Calculated properties

Crystal  Space group  System  Functional  Remark  Result
amorphous SiO2 with 4.1 OH per nm²  -  reaction O-[C4H12NSi]* + Hf(NMe2)4 → O-Hf(NMe2)3* + [C4H12NSi]NMe2 (Hf(NMe2)4 = tetrakis(dimethylamido)hafnium) at a full inhibitor layer of bis(dimethylamino)dimethylsilane (bound by SiMe2(NMe2)2 + H* → SiC4H12N* + C2H7N; 2.1 per nm²), less one molecule per cell,, 1.45 nm² cell, gas at 10 Pa  transition-state theory on optB88-vdW//r²SCAN+rVV10  not checked against measurements; one patch of a glass that a learned potential made; the reference layer relaxed to a lower form; the slab has a lower form; with estimated vibrations  log10 of the rate constant of the reaction from the adsorbed state in s⁻¹ (250 °C) -5.9
isolated neutral La–Au atom pair  -  lowest electronic state found, head-on collision, by centre-of-mass energy  scalar-relativistic CCSD(T)  not checked against measurements  distance of closest approach (at 1 eV) 2.047 Å; distance of closest approach (at 3 eV) 1.954 Å; distance of closest approach (at 10 eV) 1.766 Å; distance of closest approach (at 30 eV) 1.539 Å; distance of closest approach (at 100 eV) 1.270 Å; distance of closest approach (at 300 eV) 1.031 Å
amorphous InGaZnO_x (In/Ga/Zn molar ratio 3/1/2)  -  Ga atom (neighbours O at 1.80, 1.81 and 1.84 Å; nearest metal Zn at 3.02 Å; 2.02 Å from the defect) at an O vacancy (charge +1; the missing O was bonded to 1 In, 1 Ga and 2 Zn; nearest metals Ga at 2.0 Å, Zn at 2.1 Å, Zn at 2.3 Å, In at 2.6 Å and Ga at 3.3 Å)  HSE06 on r²SCAN geometries  a learned potential made the glass; this form is never the stable one in HSE06  net s spin on the atom (in its PAW sphere) 0.029 electrons; net p spin on the atom (in its PAW sphere) 0.048 electrons; net d spin on the atom (in its PAW sphere) 0.012 electrons
ruthenium aluminide (RuAl)  Pm-3m, cubic  in compression along [100], other stresses relaxed  r²SCAN  the structure may change to another form before the highest stress; past the first instability in r2SCAN  strain energy (at 30% compressive strain) 2039.4 meV/atom
a-InGaZnO (In:Ga:Zn = 1:3:2) with one O atom replaced by F  -  at an O site originally bonded to Ga at 1.86 Å, Ga at 1.89 Å, In at 2.19 Å  DD-PBE0  a learned potential made the glass; not checked against measurements; one site in one model  reaction energy of filling the O vacancy (negative if favourable) (from ½F2, charge 0 when empty and +1 when filled, Fermi level at the conduction band minimum) -3.82 eV; reaction energy of filling the O vacancy (negative if favourable) (from ½F2, charge +2 when empty and +1 when filled, Fermi level at the conduction band minimum) -5.73 eV
ligand-transfer intermediate in the gas-phase reaction Rh(CH2CHCH2)3 + Al(CH3)2Cl → Rh(CH2CHCH2)2Cl + Al(CH2CHCH2)(CH3)2  -  singlet, with both the old and the new bonds  ωB97X-D3(BJ)  -  Rh-C distance (bond that the reaction breaks) 2.32 Å; Rh-C Mayer bond order (bond that the reaction breaks) 0.65; Al-Cl distance (bond that the reaction breaks) 2.27 Å; Al-Cl Mayer bond order (bond that the reaction breaks) 0.65; Rh-Cl distance (bond that the reaction forms) 2.48 Å; Rh-Cl Mayer bond order (bond that the reaction forms) 0.46
[MoO(NH3)(OH)3(H2O)] dissolved in water  -  distorted octahedral, doublet  ωB97M-V/SMD//B3LYP-D4 with no outer waters  -  intrinsic atomic orbital charge on Mo 1.78 e; intrinsic atomic orbital charge on the ammonia ligand 0.25 e; intrinsic atomic orbital charge on the oxo ligand -0.61 e; mean intrinsic atomic orbital charge per hydroxide ligand -0.50 e; intrinsic atomic orbital charge on the water ligand 0.09 e; intrinsic atomic orbital charge on the most positive H 0.423 e
Zn and Zr co-doped wurtzite AlN (8.33% and 8.33% of cation sites, respectively)  -  (0001) film at -3% biaxial strain, one quasi-random Al40Zn4Zr4N48 cell  r²SCAN+rVV10  -  effective coordination number of N 3.9; mean bond length of N 1.886 Å
amorphous HfO2 with 6.7 OH groups/nm²  -  C atom (bonded to H and 2 N; C-N 1.33 to 1.35 Å) of intact adsorbed 1,2,4-triazole, coverage 0.84 per nm²  r²SCAN on r²SCAN+rVV10 geometries  one small patch, and a learned potential made the glass; less sure, as electrons probably drifted into a level that the hole pulls down  Bader charge of C (with the core hole, counting its charge) -0.21 e; adsorbate's gain of Bader electrons with the core hole (which overstates the charge transfer) 0.18
Au(111) substrate with a pseudomorphic Nb coating  -  1 monolayer  r²SCAN+rVV10  -  work function 4.99 eV; shortest distance from the first layer to substrate Au 2.85 Å; Bader charge per atom of the first layer 0.41 e; magnitude of the top layer's Hirshfeld spin moment per atom 0.26 μB; top layer's d-band centre relative to the Fermi level 0.57 eV
amorphous InGaZnO_x (In/Ga/Zn molar ratio 5/1/6)  -  Zn atom (bonded to 3 O; to 4 O without the defect; 3.64 Å from the defect) at interstitial H (charge -1; as H on metal; nearest metals Zn at 1.7 Å, In at 2.0 Å, In at 2.8 Å, In at 3.0 Å and Zn at 3.1 Å)  LAK on r²SCAN geometries  such values missed their lab check; a learned potential made the glass; usually not the lowest form at this charge  quadrupole coupling C_Q of ⁶⁷Zn 45.2 MHz
gallium(III) nitride (GaN)  -  ruthenium interstitial (Ru_i), net spin 1 μB at charge +1 and 0 μB at charge 0, in a metastable form at charge +1  HISS  one charge is never the lowest (negative U); the spin is unsure; such barriers missed their lab check, and real ones can be far lower  classical capture barrier from the configuration-coordinate curves (electron capture at charge +1) 0.21 eV; Marcus capture barrier (electron capture at charge +1) 0.22 eV; Marcus capture barrier (hole capture at charge 0) 2.26 eV
ZnO:Zr (P63mc, [Zr] = 2.6×10²¹ cm⁻³, 6.25% of Zn sites)  -  periodic array of neutral dopants, at the undoped r2SCAN lattice, no spin-orbit coupling  TASK on r²SCAN geometries  not checked against measurements  mean energy of the second-lowest Zr d level in the conduction band (above the valence band edge) 5.14 eV; bottom of the second-lowest Zr d level in the conduction band (above the valence band edge) 4.49 eV; top of the second-lowest Zr d level in the conduction band (above the valence band edge) 7.20 eV; filling of the second-lowest Zr d level in the conduction band 0.0 %; share on Zr of the second-lowest Zr d level in the conduction band 59 %
gas-phase dissociation SiH3(Me-amd) → SiH2(Me-amd) + H  -  Me-amd: N,N'-dimethylacetamidinato  r²SCAN-D4//ωB97X-D3(BJ)  not checked against measurements  bond dissociation energy at 0 K 3.66 eV
Sc+Nb co-substituted HfO2 with the tetragonal P42/nmc structure (cation-site fractions: 12.5% Sc, 12.5% Nb)  -  stress-free, one quasi-random Hf24Sc4Nb4O64 cell  r²SCAN+rVV10  this method missed its lab check; the tetragonal cell is distorted, and is tetragonal only on average  mean static permittivity (at fixed strain) 42.8; lowest principal static permittivity (at fixed strain) 18.8; middle principal static permittivity (at fixed strain) 47.8; highest principal static permittivity (at fixed strain) 61.9
cation-codoped polar orthorhombic HfO2 containing La (6.25% of cation sites) and Nb (6.25% of cation sites)  -  stress-free, one quasi-random Hf28La2Nb2O64 cell, uniform polarization reversal through the tetragonal structure  HSE06 on r²SCAN+rVV10 geometries  the tetragonal structure is distorted  computed band gap (at the transition state) 4.8 eV
amorphous Ga2O3  -  Ga atom (neighbours O at 1.84, 1.89 and 1.90 Å; H at 1.56 Å; nearest metal Ga at 3.03 Å; 1.56 Å from the defect) at an O vacancy holding one H (charge +1; as H on metal; the missing O was bonded to 3 Ga; nearest metals Ga at 1.9 Å, Ga at 2.2 Å, Ga at 2.3 Å, Ga at 3.3 Å and Ga at 3.7 Å)  HSE06 ΔSCF on r²SCAN geometries  not checked against measurements; a learned potential made the glass; without the cell's charged background, about 0.2 eV higher per unit of positive charge  core-level Ga 2p binding-energy shift (relative to its element's mean in the defect-free film) 0.25 eV
bare ruthenium(0001)  -  reaction Hf(NMe2)4 → Hf(NMe2)3* + NMe2* (Hf(NMe2)4 = tetrakis(dimethylamido)hafnium) at a full inhibitor layer of ethanol (bound by EtOH → C2H5O* + ½ H2; 5.7 per nm²), less one molecule per cell,, 1.57 nm² cell, gas at 10 Pa  transition-state theory on rev-vdW-DF2//r²SCAN+rVV10  not checked against measurements; an unconfirmed saddle; the inhibitors move aside, over an unknown barrier; with estimated vibrations  log10 of the rate constant of the reaction from the adsorbed state in s⁻¹ (250 °C) -1.9
CoSi2  Fm-3m  Sn on Co's site, rich limits set by the pure elements or spontaneous vacancies, ignoring other compounds  r²SCAN  not checked against measurements  solution energy (Co-rich, Sn from bulk Sn) 3.87 eV; solution energy (Si-rich, Sn from bulk Sn) 2.64 eV
amorphous AlN  -  reaction Al-N + NH3 → Al-NH2 + H-N of one molecule with one Al-N bond, at one 2.06 Å bond picked for a low transition state, with the attacked Al bonded to 5 N, and the leaving N to 4 Al at angles of 99°, 116° and 137° to the bond  r²SCAN+rVV10  a learned potential made the glass; other bonds change too  zero-point correction to the energy of the molecule beside the bond before it reacts (relative to the free gas and the empty glass) 0.13 eV; zero-point correction to the transition-state energy (relative to the free gas and the empty glass) 0.02 eV; zero-point correction to the reaction energy (from the free gas and the empty glass) 0.15 eV
hydroxylated α-Al2O3(0001), with 15.3 bridging OH per nm²  -  band of the rock of CH3 bonded to C (the lower in wavenumber of 2 such; 2 modes per cell) at the reacting site after the step O-H* + Hf(MeCp)2Me(OMe) → O-Hf(MeCp)2(OMe)* + CH4, 1.4 nm² cell  rev-vdW-DF2  not checked against measurements; the product may have lower forms  infrared intensity (per cell, field normal to the surface) 0.1 km/mol
amorphous InGaZnO4 quenched at 3 K/ps  -  Zn atom (bonded to 4 O; 2.69 Å from the defect) at an O vacancy (charge +2; the missing O was bonded to 1 In and 2 Ga; nearest metals Ga at 2.4 Å, Zn at 2.7 Å, Ga at 2.7 Å, In at 2.8 Å and Zn at 2.8 Å)  r²SCAN  such values missed their lab check; a learned potential made the glass  quadrupole coupling C_Q of ⁶⁷Zn 31.7 MHz; field-gradient asymmetry η 0.80
amorphous In-Ga-Zn oxide (In:Ga:Zn = 2:1:3)  -  O atom (neighbours Zn at 1.91 Å (which has 4 O), Zn at 1.97 Å (4 O), Zn at 2.01 Å (4 O), Ga at 2.15 Å (5 O); 2.49 Å from the defect) at interstitial H (charge 0; as H on metal; nearest metals Zn at 1.7 Å, In at 2.0 Å, Zn at 2.8 Å, Zn at 2.9 Å and Zn at 3.0 Å)  LAK on r²SCAN geometries  a learned potential made the glass; the structure isn't a minimum in HSE06; this form is never the stable one in HSE06  net s spin on the atom (in its PAW sphere) 0.003 electrons; net p spin on the atom (in its PAW sphere) 0.087 electrons
substitutional Ta at the Mo site 1.7 Å below the Si-terminated (10-11) surface of hexagonal MoSi2  -  -  r²SCAN+rVV10 on rescaled rev-vdW-DF2 geometries  the same calculation in rev-vdW-DF2 missed its lab check on pure metals  substitution energy (Ta taken from solid Ta, Mo returned to solid Mo) -0.07 eV; segregation energy (from the like site 4.6 Å deep, negative if this site is favored) -0.16 eV